Simulation summary

r²SCAN with HSE06 band edges run on CuAu-I AlAs2Ga, O-for-As substitution (O(As)), atomically ordered alloy (remark: this method missed its lab check) finished: trap level E_t − E_v (1-/1+) = 1.08 eV, trap depth E_c − E_t (1-/1+) = 0.77 eV
r2SCAN meta-GGA run on Si2Ti in Fddd, no. 70, Ni diffusing by the vacancy mechanism, occupying the Si lattice site, associated with a missing Si atom, lattice constants in the order c > b > a finished: Bader charge on Ni in the most stable configuration = -0.55 e, m_Ni, lowest-energy state = 0.0 μB, relaxation volume in the lowest-energy state = -0.8 Å³, d_min(Ni-Si) in the lowest-energy configuration = 2.42 Å, d_min(Ni-Ti) in the lowest-energy configuration = 2.52 Å
rev-vdW-DF2 in Quantum ESPRESSO on VASP's geometries run on antiparallel bilayer of WS2 on MoS2 midway between AbA BaB and AbA CbC stacking, anion positions in capital letters, lowest plane first, strained to remove the lattice mismatch (remark: not checked against measurements; sensitive to the choice of valence shells) finished: ΔE_tot w.r.t. AbA BaB stacking = 21.06 meV per unit cell
ωB97M-V without VV10//ωB97X-D3(BJ) run on gaseous ZnS, name: zinc monosulfide (remark: not checked against measurements) finished: mean electronic polarisability at zero frequency = 8.91 Å³
r²SCAN+rVV10 run on Ta(NMe2)5 adsorbed on bare MgO(100), associative (non-dissociative) adsorption at 0.71 nm⁻² (remark: not checked against measurements) finished: adsorption energy, defined as E(adsorbate/surface) − E(surface) − E(free adsorbate) = -0.94 eV
r²SCAN + defect scattering theory run on MoSi2 in I4/mmm, no. 139, Al-for-Mo substitution (Al(Mo)) (remark: not checked against measurements; only the initial slope, as a whole at.% may add far less; may not be converged with the cell's size) finished: orientationally averaged specific residual resistivity (dilute limit) = 201 μΩ cm per at.%, dilute-limit defect resistivity per at.% for current along a = 269 μΩ cm per at.%, specific residual resistivity along the c axis (dilute limit) = 65.4 μΩ cm per at.%
r2SCAN meta-GGA run on wurtzite AlN with 16.7% Gd on the cation sublattice, (0001) film, biaxial strain ε = +1%, one quasi-random cation arrangement in an Al40Gd8N48 cell (remark: the same calculation in r2SCAN+rVV10 missed its lab check) finished: kt2 (electromechanical coupling) = 9.1 %
rev-vdW-DF2 run on reaction RhCl(CO)2* + Al* → Rh(CO)2* + AlCl* on the Rh(211) surface (remark: a lower path, on which other bonds change too, may exist) finished: d(Rh–Cl) at the transition state for the bond being cleaved = 3.15 Å, transition-state Cl–Al distance for the bond being formed = 2.96 Å, rigid-slab imaginary frequency at the first-order saddle point, given as a positive number = 91 cm⁻¹, q_Bader(ads) at the TS = 0.84 e, ΔE_ZPE‡ for the forward reaction = 0.01 eV